Calculated properties

compound  space group  case  method  remark  result
EuPtGe3 (100) surface  I4mm  6.7 Å film  DFT-HSE06  doubtful: it includes the strain energy of another functional's geometry  surface energy σ 0.83 J/m2
Sn4Se5  I4/m  -  MACE-MPA-0 (machine-learned potential)  -  C44 10.92 GPa; Γ-point frequency of the computational cell's topmost phonon branch 128.1 cm^-1; VRH Poisson's ratio 0.299; longitudinal sound velocity v_l (polycrystalline) 3.196 km/s; S-wave velocity of the polycrystalline material 1.711 km/s; Debye temperature derived from elastic moduli 187.7 K
CsCdAs  P4/nmm  (100) surface, 9.2 Å film  r2SCAN+rVV10  -  electron affinity 2.23 eV
Ti3SnC  Cmcm  neutral helium interstitial defect (He(i)), 30-atom cell  DFT-r2SCAN  -  electronic density of states near the Fermi level (within about 0.4 eV) 0.599 states/eV per atom
ordered Mg0.2Cd0.2Hg0.6S  R3m  -  DFT (LDA)  -  theoretical gap between the highest occupied and lowest unoccupied levels 0.000 eV
MnPtSe4  C2/m  -  HSE12  not the ground state; doubtful: the moment doesn't fit the electron count, so bands are partly filled on this k-mesh  theoretical gap between the highest occupied and lowest unoccupied levels 0.000 eV; max. atomic spin moment m_s 3.964 μB
RuCu5  C2/m  (100) surface, 3.8 Å film  optB88-vdW  doubtful: it includes the strain energy of another functional's geometry  surface energy σ 1.65 J/m2
Cs2K2CdAs2  R-3m  -  DFT (LDA)  -  average volume per atom 39.4 Å³/atom
Y3Ni2Zn (101) surface  P4/mmm  9.7 Å film  HISS  doubtful: it includes the strain energy of another functional's geometry  surface energy σ 1.47 J/m2
La3Cu4Zn7  C2/m  neutral La vacancy (site 1 of 2), 28-atom cell  DFT-PBEsol  doubtful: it relaxed to a cell whose proportions differ from the given one's by over 8%  electronic density of states near the Fermi level (within about 0.4 eV) 0.531 states/eV per atom
BaAg2Al2 (100) surface  I4/mmm  4.4 Å film  DFT-PBEsol  -  vacuum work function 2.98 eV
D0a TiCu3 (100) surface  -  6.4 Å film  DFT-HSE06  -  vacuum work function 4.48 eV
vacancy-ordered double perovskite rubidium hafnium chloride (111) surface  -  11.7 Å film  DFT-HSE06  -  average nearest-neighbor distance 2.692 Å; extent of the slab's atomic coordinates along the surface normal 8.803 Å; shortest interatomic distance 2.439 Å
Cu2NiSiO5  C2/m  -  DFT-r2SCAN  -  lattice parameter a 9.318 Å; b-axis length 6.230 Å; unit cell dimension c 7.925 Å; crystal density 4.838 g/cm^3; average nearest-neighbor distance 1.761 Å; angle between the a and c axes of the conventional cell 118.7 °
ScTiCo2 (110) surface  P4/mmm  4.2 Å film  PBEsol+SOC  -  theoretical bandgap energy 0.00 eV
InFeIr2O7  Imma  -  PBEsol+SOC  not the ground state  electronic density of states near the Fermi level (within about 0.4 eV) 0.622 states/eV per atom; max. atomic spin moment m_s 3.657 μB; maximum absolute m_orb over all atomic sites 0.065 μB